DFT results

[r²SCAN+rVV10] EuSO4 in I-42m, no. 121: largest atomic moment = 6.79 μB, magnetisation = 0.98 T, lead of parallel spins over the best other order = 1 meV per magnetic atom
[r²SCAN+rVV10] Fr2PdBr2Cl2 in Cmce: theoretical band gap = 1.42 eV
[r²SCAN+rVV10] PbThF6 in Pmn21, no. 31: net moment = 0.00 μB per atom
[r²SCAN+U fit to orders] Mn2F5 in P-1: Curie-Weiss temperature by the fit to orders = 226 K, mean-field Néel temperature by the fit to orders = 310 K [expt.: Mn2F5 (phase not stated): Curie-Weiss temperature = -45 K (magnetic susceptibility)]
[PBEsol+U+V] V3O5 in Cc, no. 9, element: V: mean U by linear response = 6.38 eV, mean V to the ligands by linear response = 1.21 eV, d share of the valence-band top by PBEsol+U+V = 43 %
[DFT (PBE)] MgMoN2 in P63/mmc, no. 194: energy of formation = -0.88 eV per atom
[r²SCAN+rVV10] SrCaBrClF2 in P4mm, no. 99: density = 4.05 g/cm³, energy above competing phases = 28 meV/atom, cohesive energy = 4.94 eV/atom
[r2SCAN meta-GGA] Ca2Y2BeN4 in C2/m, no. 12: density = 4.05 g/cm³, energy above competing phases = 48 meV/atom, cohesive energy = 5.39 eV/atom
[PBEsol+DMFT at 600 K with a fixed double counting] L12 Fe3Ga in Pm-3m, double counting: fixed, kelvin: 600: magnetic ions' share of the states at the poorer edge of the gap by DMFT, taken as 0 if there is no gap or a wide band sets it = 0.0 %
[PBE+U] PbMn2ThO6 in Pmc21, no. 26: energy of formation = -2.43 eV per atom
[r²SCAN+U] AgVO3 in I41, no. 80: energy of formation = -1.61 eV per atom
[r2SCAN meta-GGA] SrRh3B2 in P6/mmm: volume = 13.5 Å³ per atom
[r²SCAN+rVV10] PbMgMn2O6 in R-3, no. 148: shear modulus = 44 GPa, Young's modulus = 106 GPa
[DFT (PBE)] RhPd8Al in Cmmm: density = 10.86 g/cm³, energy above competing phases = 39 meV/atom, cohesive energy = 4.12 eV/atom, states at Fermi level = 1.36 per eV per atom
[r2SCAN meta-GGA] Zr8TiO in C2/m, no. 12: density = 6.34 g/cm³, energy above competing phases = 57 meV/atom, cohesive energy = 5.87 eV/atom, states at Fermi level = 0.80 per eV per atom
[r²SCANh] monoclinic Y2WO6: theoretical band gap = 4.65 eV
[r2SCAN meta-GGA] Tm2CO in I41/amd, no. 141 (remark: 4f levels left out): theoretical band gap = 0.00 eV
[DFT (PBE)] BeSiN2 in P2/m, no. 10: net moment = 0.00 μB per atom
[r²SCAN+rVV10] LaTe in Pm-3m: net moment = 0.38 μB per atom
[r²SCAN+rVV10] SrMn2As2 in P-3m1, no. 164: theoretical least direct gap = 1.32 eV
[r2SCAN meta-GGA] TlAgSe in P4/nmm, no. 129: density = 8.37 g/cm³, energy above competing phases = -11 meV/atom, cohesive energy = 2.81 eV/atom [expt.: TlAgSe (TiNiSi type, Pnma): density = 8.93 g/cm³ (X-ray diffraction)]
[a learned potential, on a structure that the potential relaxed and DFT didn't] Li11BiO8 in P-1: volume by a learned potential, on a structure that it relaxed and DFT didn't = 8.85 Å³ per atom, formation energy by a learned potential, on a structure that it relaxed and DFT didn't = -1.924 eV per atom, energy above rivals by a learned potential, on a structure that it relaxed and DFT didn't = 25 meV per atom
[DFT (PBE)] OsGa2 in Fddd: energy of formation = -0.14 eV per atom
[r2SCAN meta-GGA] MnFeCrO4 in Imma: volume = 10.6 Å³ per atom
[r²SCAN+U] Ni2(PO4)F in I41/amd: largest atomic moment = 1.73 μB, magnetisation = 0.00 T, lead of parallel spins over the best other order = -10 meV per magnetic atom
[r²SCANh] Cs2AgF6 in I4/mmm, no. 139: energy of formation = -2.00 eV per atom
[r2SCAN meta-GGA] RbCrI3 in P-1: largest atomic moment = 3.71 μB, magnetisation = 0.00 T, lead of parallel spins over the best other order = -4 meV per magnetic atom
[DFT (PBE)] Fe2TiGa in Fm-3m, no. 225: largest atomic moment = 0.61 μB, magnetisation = 0.21 T, size of the spin polarisation at Fermi level = 87 %
[HSE06 hybrid DFT] K3BAs2 in C2/c, no. 15: theoretical band gap = 2.11 eV
[r2SCAN meta-GGA] CaRuSi in P4/nmm, no. 129: bulk modulus = 73 GPa
[r²SCAN+rVV10] LuBiO2I2 in P4mm, no. 99: volume = 23.5 Å³ per atom
[r2SCAN meta-GGA] CsTiVF6 in Imma, no. 74: density = 3.91 g/cm³, energy above competing phases = -12 meV/atom, cohesive energy = 5.08 eV/atom